Computed values

FeIr3 (R-3m); hybrid DFT (HSE06); calculated band gap 0.0 eV
Ta10MoW (P-1); DFT-PBEsol; bulk modulus 220 GPa
NbV2Si6 (C222); PBEsol+DMFT; largest lasting moment of a d shell in the paramagnet 0.210 μB; largest instantaneous moment of a d shell 1.842 μB; mass enhancement of the quasiparticles 1.182
Cu8Ag (No. 139); DFT (r2SCAN); volume 12 Å³/atom
ZrTiSe4 (No. 10), (100)-plane biaxial strain: +3%; HSE06+D3(BJ) (remark: doubtful); calculated band gap 0.2 eV
SnPb7Si4 (No. 1); DFT-PBEsol; density of states within about 0.4 eV of the Fermi level 0.391 states/eV per atom
NbRhCoZn (I-4m2), at 20 GPa; DFT (r2SCAN); lowest optical phonon at the zone centre (negative if imaginary) 189.3 cm⁻¹
YAlC (Cmcm); DFT (r2SCAN); density of states within about 0.2 eV of the Fermi level 0.122 states/eV per atom; Drude plasma energy (mean over directions) 2.780 eV; resistivity times mean free path, ρλ (mean over directions) 42.02 10⁻¹⁶ Ω m²